Calculated properties

Ge dangling bond (backed by two Si and one Ge) with B in place of the Ge near the interface of SiO2 on relaxed Si0.25Ge0.75(001), 1.4 Å into the Si0.25Ge0.75 from interface 1 by DFT-HSE06 (remark: one site in one model; not checked against measurements) -> passivation reaction energy (negative if exothermic) exchanging atoms with α-rhombohedral B and Ge (Fermi level at mid-gap of Si0.25Ge0.75) 0.58 eV
hexagonal AlTi₂C (space group No. 194), vacancy-mediated Bi diffusion, on Al's site, paired with a vacancy of Al by DFT-r2SCAN -> Bader charge of Bi (in the lowest state) -1.25 e, magnetic moment of Bi (in the lowest state) 0 μB, relaxation volume (in the lowest state) 5.9 Å³, shortest Bi-Ti distance (in the lowest state) 2.85 Å, shortest Bi-Al distance (in the lowest state) 3.17 Å
gas-phase ligand exchange Cu(P(CH3)3)(acac) + Zn(C2H5)2 → Cu(P(CH3)3)(C2H5) + Zn(C2H5)(acac), acac: acetylacetonate by r2SCAN-D4//ωB97X-D3(BJ) (remark: not checked against measurements) -> reaction enthalpy at 298 K 10.3 kJ/mol
ferromagnetic Ni(100) surface with one top-plane Ni atom replaced by Nb by r2SCAN+rVV10 on rescaled rev-vdW-DF2 geometries (remark: the same calculation in rev-vdW-DF2 missed its lab check on pure metals) -> substitution energy (Nb taken from solid Nb, Ni returned to ferromagnetic solid Ni) -0.45 eV, segregation energy (from the like site 5.2 Å deep, negative if this site is favored) -0.08 eV
amorphous Ga-Zn oxide (Ga:Zn = 1:5), O atom (bonded to 4 Zn; 3.81 Å from the defect) at interstitial H (charge -1; as a hydroxyl; nearest metals Zn at 2.3 Å, Zn at 2.5 Å, Zn at 2.8 Å, Zn at 3.0 Å and Zn at 3.4 Å) by HSE06 on r2SCAN geometries (remark: such values missed their lab check; a learned potential made the glass; metals trap two of the electrons, and in HSE06 such forms are almost never as stable as charge +1; includes a lasting rearrangement of the glass) -> quadrupole coupling C_Q of ¹⁷O 5.32 MHz
Al3Y (space group P63/mmc), interstitial Y by DFT-r2SCAN (remark: this method missed its lab check on diffusion in compounds; a lower path may exist) -> migration barrier counted from the lowest metastable state on its path (along c) 1.38 eV
bare Rh(111), band of the C-O stretch of CO bonded to three Rh (one mode per cell) at the reacting site after the step CoCp(CO)2 → Co(C5H5)(CO)* + CO*, 1.0 nm² cell by rev-vdW-DF2 (remark: the product may have lower forms) -> mean length of the stretching bonds 1.198 Å
(CH₃)₃CNH₂* dissociation to (CH₃)₃CNH* and H* on the PhEt-covered Mo(110) surface (1.7 PhEt/nm²), 1.75 nm² cell, PhEt: ethylbenzene by harmonic transition-state theory on rev-vdW-DF2 (remark: this method missed its lab check on clean surfaces' barriers; the barrier may be too high, as the path starts above the reactants' lowest state; the layer rearranges into a higher form than its reference, and a lower one may exist; the search may have missed a lower arrangement of the layer; any barrier to entering the layer is left out; may be too fast, as any rise to the separated fragments isn't counted) -> log10 of the reaction probability per collision from the gas (300 °C, if the layer doesn't block it) -1.4
3-atom Ni cluster on θ-TaN(0001) with a full layer of NH in the sites of the next N by DFT-PBEsol (remark: an idealized termination; the same calculation in r2SCAN+rVV10 missed its lab check; reactions weren't searched for, so a lower one may exist) -> energy of a form that breaks surface bonds, relative to the lowest intact form -0.68 eV
the gas-phase protolysis NbH3Cp2 + CH3OH → NbH3(CH3O)Cp + CpH by r2SCAN-D4//ωB97X-D3(BJ) (remark: the same calculation in ωB97M-V missed its lab check on activation energies) -> activation enthalpy at 298 K (from separated reactants, singlet path) 120.5 kJ/mol
Si₃₀B₈O₇₂ glass (a borosilicate with cation ratio B:Si = 4:15), one H2O molecule, at one cell's bottleneck, in a ring of 6 Si, 2 B and 8 O atoms, centred 2.18 Å from the nearest atom of the undisturbed glass, closest contact H to O 1.62 Å, at the transition state by r2SCAN+rVV10 (remark: the glass is a bond-switching model) -> harmonic wavenumber of the guest with the glass held still (7th highest mode) 390 cm-1, harmonic wavenumber of the guest with the glass held still (8th highest mode) 270 cm-1
subsurface N_i in Ru(10-10), the most weakly bound atom of an adsorbed layer of 10.1 N atoms/nm² (7 per cell), with the others left on the surface, most stable site 2.15 to 4.3 Å deep by BEEF-vdW on rescaled rev-vdW-DF2 geometries (remark: the same calculation in rev-vdW-DF2 missed its lab check on pure metals; reference state: metastable, as a structure with two adatoms bonded lies lower) -> energy relative to N on the surface 1.56 eV